Simulation summary

Within DFT-LDA, Hf3ZrN4 in Pmmm, no. 47 is found to have a density of states within about 0.4 eV of the Fermi level of 0.302 states/eV per atom.
A neutral S interstitial in MoSeS in P-3m1 (36-atom cell, from the pure elements) was studied in PET-OMat-S+D3(BJ) (machine-learned potential), where its defect formation energy equals 1.37 eV.
Within r²SCAN+rVV10, CoIr3 in Pm-3m, no. 221 is found to have a density of states within about 0.4 eV of the Fermi level of 1.316 states/eV per atom.
CsFe2SiAs in I4mm was studied in MACE-MPA-0 (machine-learned potential), where its shear modulus (Hill average) equals 24.54 GPa, its Young's modulus (Hill average) equals 61.33 GPa, its elastic constant C11 equals 75.53 GPa, its elastic constant C12 equals 23.54 GPa, its elastic constant C13 equals 30.01 GPa and its elastic constant C33 equals 52.62 GPa.
The (100) surface of LaCo2B2 in I4/mmm (7.1 Å film) was studied in DFT (PBEsol), where its surface energy equals 2.44 J/m².
Within DFT (PBE), the (10-10) surface of ZrN in P63/mmc (5.5 Å film) (remark: doubtful: it includes the strain energy of another functional's geometry) is found to have a surface energy of 1.97 J/m².
a MgSnAs2(11-20) slab in R3m, no. 160 (6.4 Å slab) was studied in DFT (PBEsol) (remark: doubtful), where its density of states within about 0.2 eV of the Fermi level equals 0.282 states/eV per atom.
HfZr2GeSi2N8 in Pm, no. 6 was studied in DFT (PBE) (remark: doubtful), where its hole mass (harmonic mean over directions) equals 1.533 m_e.
Within rVV10, a sheet of SnCdSSe in R3m (3 layers) is found to have a cleavage energy of 0.40 J/m².
Fe2PtNi9 in P-3m1, no. 164 was studied in SevenNet-0 (machine-learned potential), where its elastic constant C44 equals 50.92 GPa, its Poisson's ratio (Hill average) equals 0.370, its longitudinal speed of sound in a polycrystal equals 5.325 km/s, its transverse speed of sound in a polycrystal equals 2.420 km/s and its elastic Debye temperature equals 361.5 K.
Na2HCl in R-3m, no. 166 was studied in PET-MAD-S 1.6 (machine-learned potential), where its volume equals 18.5 Å³ per atom.
Within DFT (PBE), a Ta6Mo(001) slab in C2/m, no. 12 (14.5 Å slab) is found to have a work function of 3.83 eV.
Mo2ReS5Se in Cm was studied in PBE+D3(BJ), where its energy of formation equals -0.76 eV per atom.
A neutral Te vacancy (site 4 of 4) in SnGe4STe4 in Cm (30-atom cell) was studied in DFT (r2SCAN), where its calculated gap between filled and empty levels equals 0.000 eV.
Within DFT (PBEsol), the Pb(Al) defect (site 1 of 2) in YTiAl2O6 in R3, no. 146 (25% Pb doping) is found to have a net spin moment of the cell of 1 μB.
Within DFT (PBEsol), Sc2SnGeSb2Te8 in C222, no. 21 is found to have a density of 6.043 g/cm³, a mean distance to the nearest neighbour of 2.907 Å, a lattice constant a of 8.452 Å, a lattice constant b of 11.87 Å, a lattice constant c of 8.470 Å and a mean distance from Ge to its 6 nearest neighbours of 2.956 Å.